First-principles data

According to RPBE//r2SCAN+rVV10, the reaction RuCp2 → Ru(C5H5)* + C5H5* (RuCp2 = bis(cyclopentadienyl)ruthenium) on pristine TiC(100) (1.21 nm² surface unit cell) (remark: not checked against measurements; the path was followed in a higher electronic state) has a reaction energy from the separated reactants to the adsorbed products, with the surface annealed of 1.42 eV.
At the r2SCAN+rVV10 level, the reaction [C3H3N2]* + HfCl4 → Cl* + [C3H3N2]HfCl3* at a full inhibitor layer of imidazole (bound by imidazole → C3H3N2* + ½ H2; 4.4 per nm²) on bare (0001) face of ruthenium (1.57 nm² surface unit cell) (remark: not checked against measurements; from a constrained structure, not a true saddle; the top may be a constrained point on the way into the layer) shows a ΔE‡ relative to the separated reactants of -0.20 eV.
According to r2SCAN+rVV10, the reaction [C2H3O2]* + HfCl4 → Cl* + [C2H3O2]HfCl3* at a full inhibitor layer of acetic acid (bound by AcOH + OH* → C2H3O2* + H2O; 4.5 per nm²), less one molecule per cell, on monoclinic ZrO2(-111), hydroxylated (4.5 bridging OH per nm²) (1.33 nm² surface unit cell) (remark: not checked against measurements; a higher saddle may lie on the way; an unconfirmed saddle) has a ΔE‡ relative to the separated reactants of -2.06 eV and a barrier height measured from the adsorbed state of 0.24 eV.
At the transition-state theory on r2SCAN+rVV10 level, HfCl4 adsorbed on (3 OH + 1 H2O) per 4 top Ga atoms on GaN(0001) (lateral cell area 1.05 nm², under 10 Pa of gas) (remark: not checked against measurements; includes a surface proton's move; the polar slab has an unscreened field; the slab has a lower form) shows a log10 θ_eq of the intact molecule at 250 °C, neglecting reactions of 0.0.
At the transition-state theory on optB88-vdW//r2SCAN+rVV10 level, the reaction Mo(CO)6 → Mo(CO)5* + CO* at a full inhibitor layer of butylphosphonic acid (bound by BuPO3H2 → PC4H10O3* + ½ H2; 5.6 per nm²), less one molecule per cell, on pristine TiN(100) (lateral cell area 1.78 nm², under 10 Pa of gas) (remark: not checked against measurements; a surface atom is drawn up, over an unknown barrier; from a constrained structure, not a true saddle; its electronic state is in doubt; the final products' energy is unknown; with estimated vibrations) shows a common logarithm of the net per-site reaction rate in s⁻¹ at 150 °C, competition from other reactions ignored of -65.5, a common logarithm of the net per-site reaction rate in s⁻¹ at 250 °C, competition from other reactions ignored of -53.3 and a common logarithm of the net per-site reaction rate in s⁻¹ at 350 °C, competition from other reactions ignored of -45.1.
At the rev-vdW-DF2//r2SCAN+rVV10 level, the reaction Ru(tmm)(CO)3 → C7H5O3Ru* + H* (by C-H scission; Ru(tmm)(CO)3 = tricarbonyl(trimethylenemethane)ruthenium) at a full inhibitor layer of trimethoxy(propyl)silane (bound by Si(nPr)(OMe)3 → SiC6H15O3* + ½ H2; 1.4 per nm²) on bare (0001) face of cobalt (1.47 nm² surface unit cell) (remark: not checked against measurements; the inhibitors move aside, over an unknown barrier; the top may be a constrained point on the way into the layer) shows a ΔE‡ relative to the separated reactants of 0.32 eV and an E_TS(inhibited) − E_TS(uninhibited), each at its best site of 2.50 eV.
At the transition-state theory on optB88-vdW//r2SCAN+rVV10 level, the reaction [C4H10O3P]* + Ru(tmm)(CO)3 → [C4H10O3P]Ru(tmm)(CO)2* + CO (Ru(tmm)(CO)3 = tricarbonyl(trimethylenemethane)ruthenium) at a full inhibitor layer of butylphosphonic acid (bound by BuPO3H2 + OH* → PC4H10O3* + H2O; 4.7 per nm²) on amorphous Ta2O5 with 4.7 OH per nm² (1.27 nm² cell, gas at 10 Pa) (remark: not checked against measurements; a higher saddle may lie on the way; from a constrained structure, not a true saddle; one patch of a glass that a learned potential made; the separated products may be too high; the slab has a lower form; with estimated vibrations) shows a common logarithm of the net per-site reaction rate in s⁻¹ at 150 °C, competition from other reactions ignored of -26.0, a common logarithm of the net per-site reaction rate in s⁻¹ at 250 °C, competition from other reactions ignored of -21.2 and a common logarithm of the net per-site reaction rate in s⁻¹ at 350 °C, competition from other reactions ignored of -17.9.
According to transition-state theory on optB88-vdW//r2SCAN+rVV10, the reaction O-H* + MoF6 → O-MoF5* + HF on aminated m-HfO2(001) with 3.8 bridging NH2/nm² and 3.8 bridging OH/nm² (lateral cell area 1.06 nm², under 10 Pa of gas) (remark: r2SCAN+rVV10 missed its lab check on sticking probabilities; a lower path may exist; the slab has a lower form) has a log10 k_r (reverse reaction, k_r in s⁻¹) at 250 °C of 9.8 and a log10 of the fraction of impinging molecules that react at 250 °C of -1.5.
At the rev-vdW-DF2//r2SCAN+rVV10 level, the reaction Si-H* + RuO4 → Si-(RuO4·H)* on NH2/H-terminated Si(100)-(2×1) (one of each per dimer, all NH2 on the same side of the dimer row) (1.18 nm² surface unit cell) (remark: not checked against measurements) shows a reaction energy from the separated reactants to the adsorbed products, with the surface annealed of -3.88 eV.
At the transition-state theory on optB88-vdW//r2SCAN+rVV10 level, the reaction [C4H10O3Si]H* + Ru(EtCp)2 → [C4H10O3Si]Ru(EtCp)* + EtCpH (Ru(EtCp)2 = bis(ethylcyclopentadienyl)ruthenium) at a full inhibitor layer of butyltrihydroxysilane (bound by Si(nBu)(OH)3 → SiC4H11O3* + ½ H2; 5.4 per nm²), less one molecule per cell, on bare (111) face of copper (lateral cell area 1.48 nm², under 10 Pa of gas) (remark: not checked against measurements; from a constrained structure, not a true saddle; the final products' energy is unknown; the reference layer relaxed to a lower form; with estimated vibrations) shows a common logarithm of the net per-site reaction rate in s⁻¹ at 150 °C, competition from other reactions ignored of -45.5, a common logarithm of the net per-site reaction rate in s⁻¹ at 250 °C, competition from other reactions ignored of -36.9 and a common logarithm of the net per-site reaction rate in s⁻¹ at 350 °C, competition from other reactions ignored of -31.1.
According to transition-state theory on rev-vdW-DF2//r2SCAN+rVV10, H2 adsorbed on amorphous MoO3 with 4.1 OH per nm² (a model of molybdenum's native oxide), carrying the product of Mo(MeCp)(CO)2(NO) → Mo(MeCp)(CO)(NO)* + CO (lateral cell area 1.46 nm², under 10 Pa of gas) (remark: not checked against measurements; one patch of a glass that a learned potential made; the precursor's own reaction is doubtful) has a log10 θ_eq of the intact molecule at 250 °C, neglecting reactions of -8.1.
At the transition-state theory on rev-vdW-DF2//r2SCAN+rVV10 (no better than guessing on published processes) level, the initial uptake of bis(cyclopentadienyl)ruthenium with no inhibitor on bare Ru(0001) versus β-Si3N4(0001) with 6.0 Si-H and 6.0 NH per nm² (P_prec = 10 Pa) (remark: this method missed its lab check on sticking probabilities; first steps on ideal surfaces, not a film's selectivity; this approach missed its lab check on selectivity; uptake on H-terminated Si3N4 may be too low; uptake on Ru(0001) may be too high) shows a log₁₀ of the Ru(0001)-to-H-terminated Si3N4 uptake rate ratio at 150 °C of 27.8, a log₁₀ of the Ru(0001)-to-H-terminated Si3N4 uptake rate ratio at 250 °C of 23.3 and a log₁₀ of the Ru(0001)-to-H-terminated Si3N4 uptake rate ratio at 350 °C of 20.2.
At the transition-state theory on rev-vdW-DF2//r2SCAN+rVV10 level, the reaction MoO2Br2 → MoO2Br* + Br* on disordered RuO2 on Ru(0001) with an OH density of 3.8 nm⁻² (ruthenium native-oxide model) (lateral cell area 1.57 nm², under 10 Pa of gas) (remark: this method missed its lab check on sticking probabilities; includes a change of the surface's moments; its electronic state is in doubt; one patch of a glass that a learned potential made; the adsorbed molecule has a nearly broken bond; the saddle may be that of another motion; with estimated vibrations) shows a log10 of the rate constant from the adsorbed state in s⁻¹ at 250 °C of 4.3.
According to HSE06-D3(BJ)//r2SCAN+rVV10, the reaction Ru(tmm)(CO)3 → C7H5O3Ru* + H* (by C-H scission, and then H2O leaves to the gas; Ru(tmm)(CO)3 = tricarbonyl(trimethylenemethane)ruthenium) at a full inhibitor layer of 3-hexyne (bound by hexyne + H* → C6H11*; 2.8 per nm²) on native oxide of Co metal (wurtzite CoO(0001) model, 5.7 bridging OH groups per nm²) (1.40 nm² surface unit cell) (remark: not checked against measurements) has a reaction energy to the adsorbed products, relative to the separated reactants of 2.34 eV and a net reaction energy with reactants and products at infinite separation of 3.58 eV.
According to transition-state theory on optB88-vdW//r2SCAN+rVV10, the reaction O-H* + MoCl5 → O-MoCl4* + HCl at a full inhibitor layer of 3-hexyne (bound by hexyne + H* → C6H11*; 2.7 per nm²), less one molecule per cell, on amorphous WO3 with 4.1 × 10¹⁴ OH/cm² (model of W native oxide) (lateral cell area 1.46 nm², under 10 Pa of gas) (remark: not checked against measurements; from a constrained structure, not a true saddle; one patch of a glass that a learned potential made; the products lie above the transition state; with estimated vibrations) has an Arrhenius activation energy at 400 °C, relative to the adsorbed state of 0.95 eV, a log10 of the rate constant from the adsorbed state in s⁻¹ at 400 °C of 6.9 and a log10 of the fraction of impinging molecules that react at 400 °C of -4.1.
At the HSE06-D3(BJ)//r2SCAN+rVV10 level, the reaction O-H* + ZrCp(NMe2)3 → O-Zr(C5H5)(NMe2)2* + HNMe2 (ZrCp(NMe2)3 = (cyclopentadienyl)tris(dimethylamido)zirconium) at a full inhibitor layer of (dimethylamino)trimethylsilane (bound by SiMe3(NMe2) + H* → SiC3H9* + C2H7N; 2.8 per nm²), less one molecule per cell, on amorphous SiO2 with 4.1 OH per nm² (1.45 nm² cell) (remark: not checked against measurements; an unconfirmed saddle; one patch of a glass that a learned potential made; the slab has a lower form) shows a ΔE‡ relative to the separated reactants of -0.60 eV and a barrier height measured from the adsorbed state of 0.25 eV.